{"formula": "Mn5Si3-type pentatitanium trisilicide", "case": "silver-for-silicon substitution, site fraction 1/12", "xc": "TM", "remark": "doubtful: it includes the strain energy of another functional's geometry", "substitution energy E_sub [eV]": 3.24}
{"formula": "HfNi2Si2", "sg": "I4/mmm, No. 139", "case": "manganese-for-nickel substitution, site fraction 1/10", "xc": "HSE06", "substitution energy E_sub [eV]": 2.30}